Simulation summary

zinc-blende ZnS(110) with 1 ML of H2S (one per surface Zn), one third dissociated to SH + H, reaction S-H* + SiH3(NiPr2) → S-SiH3* + HNiPr2 (first ligand exchange), 1.22 nm² cell by r2SCAN+rVV10 (remark: the reference surface relaxed to a lower form) → d(H–N) at the TS (bond formed) 1.69 angstrom, d(Si–S) at the TS (bond formed) 3.74 angstrom, R(S-H) in the transition-state geometry, bond broken 1.46 angstrom, R(Si-N) in the transition-state geometry, bond broken 1.77 angstrom, lower limit of the transition-state imaginary frequency 129 1/cm
hydroxylated bixbyite In2O3(111) with 3.4 bridging OH/nm², reaction O-H* + Ta(NMe2)5 → O-Ta(NMe2)4* + HNMe2 (first ligand exchange), 1.78 nm² cell by r2SCAN+rVV10 → d(H–N) at the TS (bond formed) 1.48 angstrom, d(Ta–O) at the TS (bond formed) 2.08 angstrom, R(O-H) in the transition-state geometry, bond broken 1.09 angstrom, R(Ta-N) in the transition-state geometry, bond broken 2.31 angstrom, lower limit of the transition-state imaginary frequency 403 1/cm